DFT results

| formula | space group | system | functional | result |
|---|---|---|---|---|
| Ag$_{2}$Pd$_{5}$Nb | I4/mmm | In-on-Pd substitution (InPd) (next to 4 Ag, 2 Nb and 6 Pd), 1 in 20 | HSEsol | density of states within about 0.4 eV of the Fermi energy 0.353 states/eV per atom |
| Ga$_{4}$InP$_{4}$As | R3m | (11-20) slab, 5.9 Å film | HSE06 | average nearest-neighbor distance 2.371 Å; height difference between the highest and lowest nuclei in the film 4.638 Å; minimum interatomic distance 2.324 Å |